Formula & Symmetry & Functional & Result \\
\hline
ScNiRuAl & Pmmm & r2SCAN meta-GGA & 3d orbital population per Sc atom (occupied states) 1.9; occupied Sc 3d band center relative to the Fermi level -2.62 eV; 3d orbital population per Ni atom (occupied states) 8.9; occupied Ni 3d band center relative to the Fermi level -2.15 eV; 4d orbital population per Ru atom (occupied states) 7.6; occupied Ru 4d band center relative to the Fermi level -2.36 eV \\
Sb3NS3 & P6_3/m & r2SCAN+rVV10 & 3p orbital population per S atom (occupied states) 4.6; mean energy of the filled sulfur 3p states measured from the valence band edge -2.78 eV \\
ScNiCuAl & F-43m & r2SCAN meta-GGA & 3d orbital population per Sc atom (occupied states) 2.0; occupied Sc 3d band center relative to the Fermi level -2.39 eV; 3d orbital population per Ni atom (occupied states) 8.9; occupied Ni 3d band center relative to the Fermi level -1.93 eV; 3d orbital population per Cu atom (occupied states) 9.7; occupied Cu 3d band center relative to the Fermi level -3.62 eV \\
C15H16N2S & P-1 & r2SCAN+rVV10 & 3p orbital population per S atom (occupied states) 4.4; mean energy of the filled sulfur 3p states measured from the valence band edge -1.14 eV \\
C19H15F3N2 & P-1 & r2SCAN+rVV10 & 2p orbital population per C atom (occupied states) 2.7; mean energy of the filled carbon 2p states measured from the valence band edge -5.37 eV; 1s orbital population per H atom (occupied states) 0.7; mean energy of the filled hydrogen 1s states measured from the valence band edge -6.09 eV; 2p orbital population per N atom (occupied states) 3.2; mean energy of the filled nitrogen 2p states measured from the valence band edge -4.57 eV \\
MgSO3 (magnesium sulfite) & P2_1/c & r2SCAN meta-GGA & 3p orbital population per S atom (occupied states) 2.1; mean energy of the filled sulfur 3p states measured from the valence band edge -5.31 eV; 2p orbital population per O atom (occupied states) 5.0; mean energy of the filled oxygen 2p states measured from the valence band edge -3.68 eV \\
Gd5As2O10I & C2/m & r2SCAN meta-GGA & 5d orbital population per Gd atom (occupied states) 1.2; mean energy of the filled gadolinium 5d states measured from the valence band edge -3.23 eV; 4f orbital population per Gd atom (occupied states) 7.1; mean energy of the filled gadolinium 4f states measured from the valence band edge -3.32 eV; 4s orbital population per As atom (occupied states) 1.3; mean energy of the filled arsenic 4s states measured from the valence band edge -7.15 eV \\
Nd(ClO4)3 & P63/m & r2SCAN meta-GGA & 5d orbital population per Nd atom (occupied states) 1.1; mean energy of the filled neodymium 5d states measured from the valence band edge -5.22 eV; 3p orbital population per Cl atom (occupied states) 1.4; mean energy of the filled chlorine 3p states measured from the valence band edge -7.34 eV; 2p orbital population per O atom (occupied states) 4.7; mean energy of the filled oxygen 2p states measured from the valence band edge -2.74 eV \\